Computed values

crystal & case & functional & remark & result \\
\hline
H interstitial near the Al₂O₃/Al₀.₂₅Ga₀.₇₅N(0001) interface & a-Al₂O₃/Al₀.₂₅Ga₀.₇₅N(0001̄) (N face) interface 2, 2.1 Å into the a-Al₂O₃, 1 O bonded at q = +1, 2 Al bonded at q = -1 & hybrid DFT (HSE06) & one site in one model; one charge is only metastable; this method missed its lab check & transition level above valence band of Al0.25Ga0.75N (+1/0) 4.38 eV; transition level below conduction band of Al0.25Ga0.75N (+1/0) -0.67 eV; transition level above valence band of amorphous Al2O3 (+1/0) 5.24 eV; transition level below conduction band of amorphous Al2O3 (+1/0) 0.20 eV \\
Ga vacancy near the Si₃N₄ interface on both polar faces of Al₀.₂₅Ga₀.₇₅N & interface 1 (Si₃N₄ against metal-polar (0001) Al₀.₂₅Ga₀.₇₅N), 5.8 Å into Al₀.₂₅Ga₀.₇₅N, bonded to 4 N & TASK & one site in one model; a metastable level in HSE06; the defect moves or rebonds away from this site; the same calculation in HSE06 missed its lab check & transition level above valence band of Al0.25Ga0.75N (+3/0) 0.42 eV \\
interstitial H near the interface of SiO2 on the polar faces of Al0.25Ga0.75N & 1.5 Å into the amorphous SiO2 from interface 1, the metal face, (0001), of Al0.25Ga0.75N against SiO2, bonded to 1 O at charge +1, bonded to 1 Ga at charge -1 & DFT (r2SCAN) & one site in one model; a metastable level in HSE06; the H stays a proton, with its electrons on the stack's own atoms; the same calculation in HSE06 missed its lab check & transition level above valence band of Al0.25Ga0.75N (+1/0) 2.78 eV; transition level above valence band of Al0.25Ga0.75N (0/-1) 1.02 eV \\